* Sr6SnO8 (space group Fm-3m): r²SCAN static dielectric constant 12.1
* Hf2SnPtSe8 (space group P2/m), -1.2% uniaxial strain along [100]: SCAN+rVV10 density of states within about 0.4 eV of the Fermi level 0.220 states/eV per atom
* Nb2V3Al (space group R-3m), +1.2% (11-20) biaxial strain: r²SCAN lowest optical phonon at the zone centre (negative if imaginary) 134.2 cm⁻¹
* Hf3Mn2Pd (space group P4/mmm): HSE (remark: without LO-TO splitting) highest zone-center phonon frequency 274 cm⁻¹
* HgSc2Se4 (space group P-42m): revTPSS hole mass (harmonic mean over directions) 1.352 m_e
* Hf2Sn (space group Cmmm): GGA-PBEsol formation energy -0.37 eV per atom
* Ag2CdSiSSe3 (space group Cm), +1% (001) biaxial strain: GGA-PBEsol lowest optical phonon at the zone centre (negative if imaginary) 28.59 cm⁻¹
* beta-Bi2Ti4O11, [010] axis strained by +1%, remaining dimensions unchanged: HSE calculated band gap 3.55 eV [expt.: unstrained Bi2Ti4O11 (monoclinic, C2/c): optical gap = 3.24 eV (powder, UV-Vis diffuse reflectance)]